Computed values

compound  space group  theory  remark  conduction-band effective mass [m0]  experimental value
scandium aluminum niobium oxide Sc₂AlNbO₇  #8  r²SCAN  -  2.10  -
Zn3CdHg2S6  P1  r²SCAN  -  0.15  -
Ge2Bi2Se5  Cm  PBEsol  doubtful: the gap is so narrow that the bands may be inverted  0.16  -
MgGaAlSe₂TeS  #1  PBEsol  -  0.22  -
CO₂  #5  WC  -  1.88  -
MgSbSe2Br  C2/m  PBEsol  -  0.29  -
γ-Si₃N₄  -  r²SCAN  -  0.38  Si3N4 (amorphous): electron mass = 0.5 m_e (film, approximate value)
Hg₂Zn₈S₂Te₅Se₃  #5  LDA  -  0.06  -